{"compound": "beta-Ga2O3", "space_group": "C2/m", "system": "interstitial Ni, charge +2, 2 unpaired electrons, no free-carrier scattering, 1e20 defects/cm³, averaged over directions", "method": "PBEsol (partly with r2SCAN force constants) + T-matrix and Boltzmann transport", "remark": "the same calculation in r2SCAN missed its lab check on dopants that give free carriers; the defect's scattering is probably a little low; leaves out scattering by the defect's spin or reorientation", "lattice thermal conductivity κ_L at room temperature with the defect modeled as a massless force-constant perturbation [W/mK]": 12.9}
{"compound": "aluminium nitride (AlN)", "system": "Fe in an interstitial position, spin-1/2 defect with q = +3, phonon-electron scattering omitted, mean over crystal directions", "method": "PBEsol (partly with r2SCAN force constants) + T-matrix and Boltzmann transport", "remark": "the same calculation in r2SCAN missed its lab check on dopants that give free carriers; the defect's scattering is probably a little low; leaves out scattering by the defect's spin or reorientation", "κ_lat(300 K) at a defect concentration of 1×10¹⁷ cm⁻³ [W/mK]": 312, "κ_L at room temperature with 1 × 10¹⁸ defects/cm³ [W/mK]": 306, "κ_L at room temperature with 1 × 10¹⁹ defects/cm³ [W/mK]": 263, "k_ph (300 K, defect conc. 1e20 cm⁻³) [W/mK]": 136, "lattice thermal conductivity (LTC) with 1 × 10^21 defects/cm^3 at room temperature [W/mK]": 45.2}
{"compound": "ZnInGaO4", "space_group": "R3m", "system": "vacancy on In's site, ordered model, charge -3, no free-carrier scattering, 1e20 defects/cm³", "method": "HSE06 (partly with r2SCAN force constants) + T-matrix and Boltzmann transport", "remark": "the same calculation in r2SCAN missed its lab check on dopants that give free carriers; the defect's scattering is probably a little low; the real, disordered material conducts heat much less well; a lower structure may have been missed; this charge state may not be the stable one", "κ_L ∥ c at room temperature [W/mK]": 13.6}
{"compound": "wurtzite GaN", "space_group": "P63mc", "system": "Nb on Ga's site, charge +1, 1 unpaired electron, no free-carrier scattering, averaged over directions", "method": "r2SCAN + T-matrix and Boltzmann transport", "remark": "this method missed its lab check on dopants that give free carriers; the defect's scattering is probably a little low; leaves out scattering by the defect's spin or reorientation", "κ_lat(300 K) at a defect concentration of 1×10¹⁷ cm⁻³ [W/mK]": 240, "κ_L at room temperature with 1 × 10¹⁸ defects/cm³ [W/mK]": 232, "κ_L at room temperature with 1 × 10¹⁹ defects/cm³ [W/mK]": 194, "k_ph (300 K, defect conc. 1e20 cm⁻³) [W/mK]": 103, "lattice thermal conductivity (LTC) with 1 × 10^21 defects/cm^3 at room temperature [W/mK]": 30.8}
{"compound": "cubic carbon (C)", "space_group": "No. 227", "system": "substitutional W impurity, net charge: -1, unpaired electrons: 1, free-carrier scattering omitted", "method": "HSE06 (partly with r2SCAN force constants) + T-matrix and Boltzmann transport", "remark": "the same calculation in r2SCAN missed its lab check on dopants that give free carriers; leaves out scattering by the defect's spin or reorientation; rough, as it's largely extrapolated to long waves; rough, as its electronic state depends on the k-points; the force constants are rough", "lattice thermal conductivity (LTC) with 1 × 10^21 defects/cm^3 at room temperature [W/mK]": 80.1}
{"compound": "β-trisilicon tetranitride", "system": "Na in an interstitial position, q = +1, without phonon-carrier scattering, orientational average", "method": "HSE06 (partly with r2SCAN force constants) + T-matrix and Boltzmann transport", "remark": "the same calculation in r2SCAN missed its lab check on dopants that give free carriers; the defect's scattering is probably a little low; this method makes the pure crystal's conductivity far too high; rough, as an atom is too loosely held to be harmonic", "κ_lat(300 K) at a defect concentration of 1×10¹⁷ cm⁻³ [W/mK]": 204, "κ_L at room temperature with 1 × 10¹⁸ defects/cm³ [W/mK]": 203, "κ_L at room temperature with 1 × 10¹⁹ defects/cm³ [W/mK]": 195, "k_ph (300 K, defect conc. 1e20 cm⁻³) [W/mK]": 150, "lattice thermal conductivity (LTC) with 1 × 10^21 defects/cm^3 at room temperature [W/mK]": 68.5}
{"compound": "4H-carborundum", "system": "Pt in an interstitial position, 4H polytype, neutral charge state, defect concentration 1 × 10²⁰ cm⁻³, directionally averaged", "method": "HSE06 (partly with r2SCAN force constants) + T-matrix and Boltzmann transport", "remark": "the same calculation in r2SCAN missed its lab check; from a small supercell, whose images affect the defect strongly", "lattice thermal conductivity κ_L at room temperature with the defect modeled as a massless force-constant perturbation [W/mK]": 164}
{"compound": "gallium(III) antimonide (GaSb)", "system": "Ga-site Mn, charge state -1, 5 unpaired electrons, free-carrier scattering neglected, defect concentration 1 × 10²⁰ cm⁻³", "method": "r2SCAN + T-matrix and Boltzmann transport", "remark": "this method missed its lab check on dopants that give free carriers; the defect's scattering is probably a little low; leaves out scattering by the defect's spin or reorientation", "lattice thermal conductivity at room temperature with defect scattering from force-constant changes only [W/mK]": 22.0}
{"compound": "cubic diindium trioxide", "system": "O-site Si, q = +4, off-site relaxation to a geometry resembling Si_i + neighboring vacancy, w/o free-carrier scattering", "method": "HSE06 (partly with r2SCAN force constants) + T-matrix and Boltzmann transport", "remark": "the same calculation in r2SCAN missed its lab check on dopants that give free carriers; the defect's scattering is probably a little low", "κ_lat(300 K) at a defect concentration of 1×10¹⁷ cm⁻³ [W/mK]": 12.7, "κ_L at room temperature with 1 × 10¹⁸ defects/cm³ [W/mK]": 12.5, "κ_L at room temperature with 1 × 10¹⁹ defects/cm³ [W/mK]": 10.8, "k_ph (300 K, defect conc. 1e20 cm⁻³) [W/mK]": 6.43}
{"compound": "indium mononitride (InN)", "system": "Fe in an interstitial position, charge state +2, 4 unpaired electrons, free-carrier scattering neglected, defect concentration 1 × 10²⁰ cm⁻³, directionally averaged", "method": "PBEsol (partly with r2SCAN force constants) + T-matrix and Boltzmann transport", "remark": "the same calculation in r2SCAN missed its lab check on dopants that give free carriers; the defect's scattering is probably a little low; leaves out scattering by the defect's spin or reorientation; the host's gap nearly or wholly closes in this functional", "lattice thermal conductivity at room temperature with a boundary scattering length of 20 nm [W/mK]": 8.27, "lattice thermal conductivity at room temperature with a boundary scattering length of 100 nm [W/mK]": 16.3, "lattice thermal conductivity at room temperature with a boundary scattering length of 1000 nm [W/mK]": 30.4}
{"compound": "monoclinic hafnium(IV) oxide", "space_group": "No. 14", "system": "O-site P, mean over crystal directions, 1×10²⁰ cm⁻³ defects of net charge +1, phosphorus displaced on relaxation to a quasi-interstitial position by the empty threefold oxygen site, scattering by free electrons and holes omitted", "method": "HSE06 (partly with r2SCAN force constants) + T-matrix and Boltzmann transport", "remark": "the same calculation in r2SCAN missed its lab check on dopants that give free carriers; the host's anharmonic force constants fit less well than usual", "lattice thermal conductivity at room temperature with defect scattering from the mass difference only [W/mK]": 12.9}